Simulation summary

## trigonal ordered ZrGe0.75Sn0.25 in P3m1
DFT (PBE) results
density of states within about 0.2 eV of the Fermi level: 0.635 states/eV per atom